Compound  Case  Theory  Remark  Result
gas-phase reaction Ti(OMe)4(OH2) → Ti(OMe)4 + H2O  -  r²SCAN-D4//PBE0-D3(BJ)  not checked against measurements  bond dissociation enthalpy at 298 K 37.6 kJ/mol
gas-phase reaction In(SiMe3)3 → In(SiMe3)2 + SiMe3  -  CCSD(T)//PBE0-D3(BJ)  not checked against measurements  bond dissociation enthalpy at 298 K 253.6 kJ/mol
the gas-phase reaction GaH2(NMe2) → GaH2 + NMe2  -  ωB97M(2)//PBE0-D3(BJ)  not checked against measurements  bond dissociation enthalpy at 298 K 348.4 kJ/mol
gas-phase reaction CdBr2 → CdBr + Br  -  ωB97M(2)//PBE0-D3(BJ)  -  bond dissociation enthalpy at 298 K 335.3 kJ/mol
gas-phase reaction Re(CF3)(CO)5 → Re(CF3)(CO)4 + CO  -  ωB97M(2)//PBE0-D3(BJ)  not checked against measurements  bond dissociation enthalpy at 298 K 176.1 kJ/mol
gas-phase reaction Y(iPrCp)3 → Y(iPrCp)2 + iPrCp  -  r²SCAN-D4//PBE0-D3(BJ)  not checked against measurements  bond dissociation enthalpy at 298 K 377.5 kJ/mol
gas-phase reaction Ge(iPr-amd)2 → Ge(iPr-amd) + iPr-amd  iPr-amd: N,N'-diisopropylacetamidinato  ωB97M-V//PBE0-D3(BJ)  not checked against measurements  bond dissociation enthalpy at 298 K 297.8 kJ/mol; Gibbs energy of reaction at 298 K and 1 bar 224 kJ/mol; Gibbs energy of reaction at 500 K and 1 bar 174 kJ/mol; Gibbs energy of reaction at 700 K and 1 bar 124 kJ/mol
gas-phase reaction Ga(NEt2)3 → Ga(NEt2)2 + NEt2  -  PBE0-D3(BJ)  not checked against measurements  bond dissociation enthalpy at 298 K 290.9 kJ/mol; reaction entropy at 298 K and 1 bar 211 J/(mol K)